ordered Pt₃Al₀.₅Ga₀.₅ (space group No. 121) / BLYP (remark: doubtful: it includes the strain energy of another functional's geometry) / energy relative to the composition-weighted average of Pt₃Al and Pt₃Ga in their I4/mcm forms: 1.718 meV/atom